{"formula": "Pca2₁ HfO2 with 6.25% Sc on cation sites and 3.12% H on anion sites", "case": "fully relaxed, single Hf30Sc2O62H2 SQS", "xc": "r2SCAN+rVV10", "remark": "not checked against measurements", "lattice constant a [Å]": 5.222, "lattice constant b [Å]": 5.016, "lattice constant c [Å]": 5.047}
{"formula": "FeF3(01-12) at its fivefold site", "case": "reaction FeCl2* + F* + HCl(g) → FeCl3* + HF(g) at a top Fe atom (originally bonded to 5 F), periodic surface cell, 1.33 nm² in area", "xc": "RPBE//r2SCAN+rVV10", "remark": "not checked against measurements; a state may be metastable", "reaction energy of the ligand's uptake [eV]": 0.08}
{"formula": "regular As-As bond near the Al2O3/As-terminated In0.5Ga0.5As(001) interface", "case": "1.2 Å into the In0.5Ga0.5As from interface 1, the upper As-terminated (001) face of In0.5Ga0.5As against Al2O3, total charge 0, reaction: among the atoms of As-As + HCl, a step that breaks As-As and As-H and forms As-As and As-H", "xc": "HSE06", "remark": "one path at one site in one model; a more direct path may be much lower; not checked against measurements", "forward barrier [eV]": 1.68, "reverse barrier [eV]": 2.45}
{"formula": "4H-SiC", "case": "Vac_Si–Ga_Si center, hexagonal–hexagonal Si site pair, spin magnetic moment 1 μB at charge 0 and 2 μB at charge -1, in a higher-lying local minimum at charge -1", "xc": "DD-r2SCAN", "remark": "the same atoms are lower as another defect; may be a broken-symmetry spin state; the spin is unsure; the pair isn't bound at some charges; such values missed their lab check", "relaxation energy (charge 0, from the geometry of charge -1) [eV]": 0.27, "Huang Rhys factor (charge 0, from the geometry of charge -1)": 4.6, "effective phonon energy (charge 0, along the 0/-1 configuration coordinate) [meV]": 47, "relaxation energy (charge -1, from the geometry of charge 0) [eV]": 0.31, "Huang Rhys factor (charge -1, from the geometry of charge 0)": 5.2, "effective phonon energy (charge -1, along the 0/-1 configuration coordinate) [meV]": 50}
{"formula": "amorphous SiO2 with 1.4 free OH per nm²", "case": "reaction Si(hfac)4* + 4 H* (on O) → Si vacancy holding 4 H + Si(hfac)4(g) at a top Si atom (originally bonded to 4 O), periodic surface cell, 1.45 nm² in area", "xc": "ωB97M-V//r2SCAN+rVV10", "remark": "not checked against measurements; a state may be metastable; another Si also takes a fifth neighbour, which the equation doesn't show; crowded by its periodic images; one patch of a glass that a learned potential made; the site is in a strained three-membered ring; the surface is metastable, as it has a lower form", "desorption energy of the etch product [eV]": 1.77}
{"formula": "amorphous Ga2O3", "case": "O atom (bonded to 3 Ga; 2.97 Å from the defect) at an O vacancy holding one H (charge +1; as H on metal; the missing O was bonded to 3 Ga; nearest metals Ga at 1.7 Å, Ga at 1.9 Å, Ga at 2.8 Å, Ga at 2.9 Å and Ga at 3.2 Å)", "xc": "r2SCAN", "remark": "not checked against measurements; a learned potential made the glass; without the cell's charged background, about 0.2 eV higher per unit of positive charge; with the core hole its sign may differ", "initial-state O 1s binding-energy shift (relative to its element's mean in the defect-free film) [eV]": 0.42, "initial-state O 1s binding-energy shift (relative to the same atom without the defect) [eV]": 0.06}
{"formula": "amorphous oxide of Ga and Zn in the atomic ratio 2:1", "case": "O atom (bonded to 2 Ga and 1 Zn; 3.57 Å from the defect) at interstitial H (charge +1; as a hydroxyl; nearest metals Zn at 2.4 Å, Zn at 2.5 Å, Ga at 2.6 Å, Zn at 2.7 Å and Ga at 3.0 Å)", "xc": "r2SCAN", "remark": "not checked against measurements; a learned potential made the glass; includes a lasting rearrangement of the glass; without the cell's charged background, about 0.2 eV higher per unit of positive charge; with the core hole its sign may differ", "initial-state O 1s binding-energy shift (relative to its element's mean in the defect-free film) [eV]": -0.16, "initial-state O 1s binding-energy shift (relative to the same atom without the defect) [eV]": 0.04}
{"formula": "SiO2 on Si0.5Ge0.5(001) strained to Si", "case": "Si atom (bonded to 4 O at 1.53 to 1.69 Å; 1.5 Å from the defect's centre; 4.0 Å into the amorphous SiO2 from the interface) at an O dangling bond (backed by one Si) (charge -1; 5.5 Å into the amorphous SiO2 from the interface) in a stack", "xc": "HSE06 ΔSCF", "remark": "atoms' shifts narrowly missed their lab check; one small model of the interface; the alloy is an ordered stand-in; the frozen core made Si's shifts 12% too large in test molecules", "core-level Si 2p binding-energy shift (relative to the same atom without the defect) [eV]": -2.72}
{"formula": "reaction Cu(Me-amd)* → Cu* + Me-amd* on Al-terminated θ-CuAl2(001) precovered with 2.7 CH3CH(CH2)CH3 per nm²", "case": "1.46 nm² cell, Me-amd: N,N'-dimethylacetamidinate", "xc": "rev-vdW-DF2", "remark": "the saddle has no imaginary mode on a rigid slab; the surface itself rearranges; the search may have missed a lower arrangement of the layer", "Cu-N distance in the transition state (breaking bond) [Å]": 2.40, "net Bader charge on the adsorbate in the transition state [e]": -1.90, "zero-point correction to the forward barrier [eV]": -0.01}
{"formula": "dissociation of adsorbed Si2H6 into adsorbed SiH3SiH2 and H on the Si-terminated C54-TiSi2(111) surface precovered with 1.7 C6H6/nm²", "case": "slab area 1.82 × 10⁻¹⁴ cm² per cell", "xc": "rev-vdW-DF2", "remark": "this method missed its lab check on clean surfaces' barriers", "reverse activation barrier from the separately adsorbed products [eV]": 0.37, "energy of the transition state relative to the gas-phase reactant [eV]": -0.59}
{"formula": "monolayer PtSe2 on a polar monolayer of α-In2Se3-type In2Te3", "case": "2×2 on √3×√3 cells, rotated by 30°, the polar layer strained to fit, as the polar layer's dipole switches from away from PtSe2 to toward it", "xc": "HSE06-D3(BJ) on r2SCAN+rVV10 geometries", "remark": "not checked against measurements", "change in energy [meV/Å²]": 1.50, "change in the electrostatic potential step (vacuum above minus below) [V]": 2.038}
{"formula": "clean (-111) face of HfO2 in the monoclinic phase", "case": "C atom (bonded to 3 H and O) of intact adsorbed SiMe3(OMe), coverage 0.76 × 10¹⁴ cm⁻²", "xc": "HSE06 ΔSCF on r2SCAN+rVV10 geometries", "remark": "not checked against measurements", "core-level C 1s binding-energy shift (relative to C bonded to 3 H and O in gaseous SiMe3(OMe)) [eV]": -0.09}
{"formula": "clean Si(001)-(2×1) surface, ε_xx = ε_yy = +3.0%", "case": "neutral Pb atom on Si's site, slab model with a 2.51 nm² lateral cell", "xc": "r2SCAN+rVV10", "mean length of the Pb atom's bonds to the host (in the top atomic layer) [Å]": 2.80, "mean length of the Pb atom's bonds to the host (in the second atomic layer) [Å]": 2.69, "mean length of the Pb atom's bonds to the host (in the third atomic layer (between the dimer rows)) [Å]": 2.66, "mean length of the Pb atom's bonds to the host (in the third atomic layer (under a dimer row)) [Å]": 2.85, "mean length of the Pb atom's bonds to the host (in the fourth atomic layer (between the dimer rows)) [Å]": 2.64, "mean length of the Pb atom's bonds to the host (in the fourth atomic layer (under a dimer row)) [Å]": 2.62}
{"formula": "one C atom replacing Si in the vicinity of the SiO2/4H-SiC(11-20) interface", "case": "0.9 Å deep in the 4H-SiC at interface 1, bonded to 3 C atoms and 1 O atoms", "xc": "HISS", "remark": "one site in one model; the same calculation in HSE06 missed its lab check", "effective correlation energy U (charge +1) [eV]": 0.36, "effective correlation energy U (charge 0) [eV]": 3.42, "effective correlation energy U (charge -1) [eV]": 0.44}
{"formula": "bare GaP(110)", "case": "etch step CF3I(g) → CF2 (on 1 Ga) + F (on 1 Ga) + I (on 1 P) (CF3I breaking its C-I bond), 1.25 nm² cell", "xc": "transition-state theory on ωB97M-V//r2SCAN+rVV10", "remark": "not checked against measurements", "log10 of the rate of crossing the barrier in s⁻¹ (from the gas at 1 Torr, per free site, 25 °C)": -15.7, "log10 of the rate of crossing the barrier in s⁻¹ (from the gas at 1 Torr, per free site, 250 °C)": -8.2, "log10 of the rate of crossing the barrier in s⁻¹ (from the gas at 1 Torr, per free site, 600 °C)": -3.9, "log10 of the rate constant of crossing the barrier in s⁻¹ (from the adsorbed state, 25 °C)": -13.2, "log10 of the rate constant of crossing the barrier in s⁻¹ (from the adsorbed state, 250 °C)": -2.0, "log10 of the rate constant of crossing the barrier in s⁻¹ (from the adsorbed state, 600 °C)": 4.0}
{"formula": "Si-O hydrolysis in Si(NH2)(OH)2-OSiH3 (SiON cluster model, aqueous, H3PO4-assisted)", "case": "1 M etchant, 3 more waters treated explicitly, associative channel", "xc": "LC-ωPBE-D3(BJ)/SMD//B3LYP-D4", "remark": "this method missed its lab check; probably overstates the barrier, as another protonated group would leave first; rough, as its top isn't a saddle", "Gibbs energy barrier at 25 °C (largest rise from the reactants or any minimum reached first, even off the path) [kJ/mol]": 57.7, "log10 of the Eyring rate per bond in s⁻¹ (25 °C, 1 mol/L of etchant)": 2.7}
{"formula": "a free-standing (001) film of 2 cation layers cut from tetragonal (P42/nmc) ZrO2", "case": "indexed on a 3.6 × 3.6 × 5.2 Å cell, with 2 H2O taken up on each face per 26 Å² cell", "xc": "r2SCAN+rVV10", "remark": "not checked against measurements; it may have no barrier to the lower form; sensitive to the arrangement of H; only metastable", "mean bond length in cation layer 1 (counted from the face with the higher vacuum level) [Å]": 2.185, "mean bond length in cation layer 2 (counted from the face with the higher vacuum level) [Å]": 2.170}
{"formula": "a-GeS2", "case": "reaction S-S + HCl → S-Cl + H-S of one molecule with one S-S bond, at one 2.06 Å bond picked as typical, with the attacked S bonded to 1 S and 1 Ge, and the leaving S to 1 S and 1 Ge at an angle of 95° to the bond, with the molecule beside it, before it reacts", "xc": "r2SCAN+rVV10", "remark": "a learned potential made the glass", "distance from the attacked S to the leaving S [Å]": 2.06, "distance from the attacked S to the molecule's Cl [Å]": 3.65, "distance from the molecule's Cl to the transferred H [Å]": 1.29, "distance from the leaving S to the transferred H [Å]": 3.75}
{"formula": "hydroxylated MgO(111), with 13.1 bridging OH per nm²", "case": "reaction O-H* + Si2Cl6 → O-Si(SiCl3)Cl2* + HCl (first ligand exchange; SiCl3 = trichlorosilyl), simulation box cross-sectional area: 0.91 nm2", "xc": "RPBE//r2SCAN+rVV10", "remark": "r2SCAN+rVV10 missed its lab check on barriers", "activation barrier (from the start of the path) [eV]": 0.91, "transition-state energy (relative to the separated reactants) [eV]": 1.16, "reverse barrier (from an intermediate) [eV]": 1.13, "overall barrier (largest rise from any state to a later one, desorption included) [eV]": 1.16}
{"formula": "bare Mo(110) surface", "case": "band of the C-C stretch of CH bonded to two C and Mo (mixed with the bend of CH bonded to two C and Mo; bend of CH bonded to two C and two Mo; the 3rd highest in wavenumber of 3 such; one mode per cell) at the reacting site after the step aniline → NHPh* + H* (aniline dissociates at a bond to H), computational cell 1.1 nm² in area", "xc": "PBEsol", "remark": "not checked against measurements; the product may have lower forms", "infrared intensity (per cell, field normal to the surface) [km/mol]": 0.0}
{"formula": "amorphous oxide with a metal composition of In:Ga:Zn = 3:2:1", "case": "O atom (bonded to 1 In and 2 Ga; to 2 In and 2 Ga without the defect; 2.85 Å from the defect) at an O vacancy (charge +2; the missing O was bonded to 1 In, 1 Ga and 2 Zn; nearest metals Ga at 2.3 Å, Zn at 2.3 Å, Zn at 2.5 Å, In at 2.6 Å and Zn at 3.1 Å)", "xc": "HSE06 on r2SCAN geometries", "remark": "such values missed their lab check; a learned potential made the glass; the sign means little, as η is near 1", "quadrupole coupling C_Q of ¹⁷O [MHz]": 4.63}
{"formula": "gaseous ZrCl", "case": "name: zirconium monochloride", "xc": "G0W0@ωB97X-D3(BJ)//ωB97X-D3(BJ)", "remark": "not checked against measurements; a ground state's spin is unsure", "binding energy of occupied level 7 (counted from the highest, with levels of like energy grouped) [eV]": 36.1, "binding energy of occupied level 8 (counted from the highest, with levels of like energy grouped) [eV]": 37.1}
{"formula": "3.0×10²¹ cm⁻³ Mn-doped SiC (polytype 4H, P63mc, C-site dopant fraction 6.25%)", "case": "neutral periodic dopants at a hexagonal site (4 Si neighbours), undoped r2SCAN lattice, m site symmetry, no spin-orbit", "xc": "TASK on r2SCAN geometries", "remark": "not checked against measurements; another form is close in energy, and other methods may prefer it", "magnetic moment per dopant [μB]": 1, "magnetic moment on Mn [μB]": 1.41, "magnetic moment on Mn's neighbors [μB]": -0.19}
{"formula": "O vacancy with added N near the interface of amorphous SiO2 on β-Ga2O3(-201)", "case": "1.0 Å into β-Ga2O3 from interface 1", "xc": "HSE06", "remark": "one site in one model; this method missed its lab check", "isotropic N-14 hyperfine coupling of the atom with the most spin (charge state 0) [MHz]": 30.0}